With r2SCAN, we obtain for the (0 0 1) NdRh2Pd4InB surface (P4mm, No. 99) a surface energy of 1.5 J m⁻².
Calculations on Li3VSe4 (P-43m, No. 215) with HSE06 with independent particles yield an ε_∞ (HSE06-IPA) of 4.54 and a HSE06 absorption coefficient at 193 nm of 62.59 per μm.
With AMSET without the carriers' screening of phonons (r2SCAN's bands fitted to HSE06's, with spin-orbit coupling), we obtain for GeSi7O16 (Immm) an AMSET-calculated electron mobility μ_e at 900 K of 9 cm²/Vs, an AMSET power factor at 900 K and optimal electron doping of 1.8 μW/(cm K²), a S (AMSET, n_e = 10¹⁹ cm⁻³, T = 900 K) of -307 uV/K, a peak n-type ZT at 900 K with an assumed lattice thermal conductivity of 0.15, an electron drift mobility along the second-best axis at T = 900 K from AMSET of 10 cm²/Vs and an inverse electron lifetime due to polar phonons in the impurity-free crystal at 900 K of 313.9 per ps.
Calculations on Laves phase RbBi2 with r2SCAN+rVV10 yield a shear modulus μ of 11 GPa and a Young's modulus of 29 GPa.
Calculations on AgP3S6 (P2/c) with r2SCAN yield a net magnetic moment μ of 0.0 μ_B/atom.
Calculations on the (001) surface of Bi4O4Se3 (Amm2) with r2SCAN+rVV10 (remark: may be polar) yield a surface energy of 0.7 J m⁻².
With a fit to the RPA's screening (on r2SCAN's bands), we obtain for LiBa2Al(CN2)4 (P212121, No. 19) an inverse screening length of 1.31 Å⁻¹.
Calculations on pseudocubic Si3P4 (P-43m, No. 215) with r2SCANh yield a net magnetic moment μ of 0.0 μ_B/atom.
With r2SCAN, we obtain for the (0001) surface of BaSb2B2O7 (R32) (remark: may be polar) a surface energy of 1.6 J m⁻².
Calculations on RbSnTe3 (P-1, No. 2) with r2SCAN+rVV10 yield a calculated density of 4.87 g/cm³, a formation energy with respect to competing phases of 37 meV atom⁻¹ and an atomization energy per atom of 2.91 eV/atom.
With r2SCAN+rVV10, from the optical spectrum, we obtain for CaBi2 (Cmcm, No. 63) a free-carrier plasma energy of 5.04 eV.
With r2SCAN, we obtain for Hf2CAs (P63/mmc, No. 194) a net magnetic moment μ of 0.0 μ_B/atom.
With r2SCAN, we obtain for the (1 0 1) BaLaFeO4 surface (I4mm, No. 107) a surface energy of 0.9 J m⁻².
Calculations on CuMg2AlSe4 (I-42m, No. 121) with HSE06 yield a net magnetic moment μ of 0.0 μ_B/atom.
With G0W0 with spin-orbit coupling, we obtain for RbKP3 (Fmmm) a computed energy gap of 2.0 eV.
With PBE0, we obtain for Cd2TeO5 (C2/c, No. 15) a computed energy gap of 3.1 eV.
Calculations on Pr3Ni2B2N3 (I4/mmm, No. 139) with r2SCAN (remark: 4f moments left out) yield a net magnetic moment μ of 0.0 μ_B/atom.
With phonons at Γ and the response to a field (r2SCAN), we obtain for PtSnSe (P213, No. 198) (temperature: 600, bands: hse06, carriers: holes, doping: 19) an AMSET input static dielectric constant ε_0 of 29.0 and an effective phonon energy for polar optical scattering of 21 meV.
Calculations on Ba5SbTe2I2 (C2/m, No. 12) with r2SCAN+rVV10 yield a volume per atom of 43 Å^3/atom.
With AMSET without the carriers' screening of phonons (r2SCAN's bands fitted to HSE06's, with spin-orbit coupling), we obtain for Sr4TiN4 (P-1, No. 2) a p-type carrier mobility at 600 K computed with AMSET of 2 cm²/Vs, an AMSET power factor S²σ at optimal hole doping at 600 K of 2.3 μW/(cm K²), an AMSET thermopower at 600 K for 10¹⁹ cm⁻³ hole doping of 455 uV/K, a peak p-type ZT at 600 K with an assumed lattice thermal conductivity of 0.13, an AMSET-calculated p-type mobility at 600 K along the axis with the second-highest mobility of 2 cm²/Vs and a polar optical phonon scattering rate of holes in the pure crystal at 600 K of 410.1 per ps.
Calculations on LiCaZn (C2/m) with r2SCAN yield a R(58.4 nm) from TDDFT of 0.10 %, a R(30.4 nm) from TDDFT of 0.50 %, an absorption length at 58.4 nm (TDDFT) of 70.6 nm and an absorption length at 30.4 nm (TDDFT) of 30.4 nm.
Calculations on KIr2Sb2 (I4/mmm, No. 139) with r2SCAN+rVV10 yield a heat of formation of -0.3 eV/atom.
Calculations on FeSb2O6 (P42/mnm, No. 136) with HSE06 yield a net magnetic moment μ of 0.0 μ_B/atom.
Calculations on KIn2Sb2 (P63/mmc, No. 194) with r2SCAN+rVV10, from the optical spectrum yield a free-carrier plasma energy of 2.17 eV.
Calculations on the (10-10) Sc4Zn3Ga surface (R-3m, No. 166) with r2SCAN yield a surface energy of 1.5 J m⁻².
With r2SCAN, we obtain for SrCaPb2O6 (Pmc21) a net magnetic moment μ of 0.0 μ_B/atom.
Calculations on Ba4TiSn3O12 (P4/mmm) with G0W0 with spin-orbit coupling yield a computed energy gap of 2.9 eV.
With r2SCAN, we obtain for the (1 0 3) Hf3Al2 surface (P42/mnm, No. 136) a surface energy of 2.0 J m⁻².
With r2SCAN+rVV10, we obtain for CuSnIrS4 (Imma, No. 74) a bulk modulus B of 101 GPa.
Calculations on chalcopyrite magnesium germanium arsenide with fully quasi-harmonic phonons in HSE06 (with r2SCAN's k-mesh correction) yield a HSE06 fully quasi-harmonic mean linear CTE at 300 K of 5.3 ×10⁻⁶ K⁻¹.
With HSE06, without spin-orbit coupling, we obtain for α-boron suboxide a computed photodiode E_g of 2.81 eV.
Calculations on Sc6Bi5Te (P-62m, No. 189) with r2SCAN yield an ω_log (r2SCAN) of 18.3 meV and a r2SCAN-calculated λ × mean-squared phonon energy of 58 meV².